DFT results

Task: estimate the PBEsol result for trigonal Cd$_5$ZnS$_2$Te$_4$ in No. 156.
Answer: B$_0$ 47 GPa

Task: estimate the PBEsol result for tetragonal CaCo$_2$SiSb in No. 107 ((001) biaxial strain, ε = -2.4%).
Answer: min. optical phonon freq. at Γ (imag. as negative) 155.5 cm-1